| Formula | Symmetry | Case | Theory | Calculated band gap [eV] |
|---|---|---|---|---|
| SrAu₂SiSSe₃ | #1 | with the lattice vectors of SrAg₂SiSSe₃ | hybrid DFT (HSE06) | 0.5 |